Ti₂BaF₁₀ [C2/c] | DFT-r2SCAN | average Bader volume per Ba atom 23.8 Å3 | average Bader volume per Ti atom 6.5 Å3 | average Bader volume per F atom 13.9 Å3
stannite-type SnZnAg₂S₄ | DFT-r2SCAN | basal-plane hole effective mass 0.95 m₀ | c-axis hole effective mass 0.83 m₀